Simulation summary

Formula; Space group; Functional; Result
O7 Rb6 Si2; P2_1/c; r²SCAN; heat of formation -2.32 eV per atom
LuVO3 perovskite; -; r2SCAN+U; net magnetic moment μ 0.40 μB per atom
CaTi3O7 (calcium titanium oxide); Pnma; r2SCAN+U; "ρ 3.37 g/cm^3; formation energy with respect to competing phases 100 meV atom⁻¹"
rock salt NaCl; -; r²SCAN; net magnetic moment μ 0.00 μB per atom
As1 Mg1 P1 Si1; Cc; r2SCAN+rVV10; net magnetic moment μ 0.00 μB per atom
Ge1 Te2; I-42d; HSE; calculated minimum direct band gap 1.59 eV
epsilon-Zn(OH)2(0 1 3) surface; -; r2SCAN+rVV10; E_surf 0.83 J m⁻²
La5Ge6 (lanthanum germanide); Cmmm; r²SCAN; "shear modulus 35.7 GPa; Young's modulus 91 GPa"
KBaAlH6 (potassium barium aluminum hydride); F-43m; r²SCAN; volume per atom 13.7 Å³ per atom
intermetallic YV6Sn6; P6/mmm; r²SCAN; net magnetic moment μ 0.00 μB per atom
Mg3N2 (magnesium nitride); I4/mmm; r²SCAN; net magnetic moment μ 0.00 μB per atom
intermetallic Sc4IrAl3(0 1 0) surface; Pmmm; r²SCAN; E_surf 1.37 J m⁻²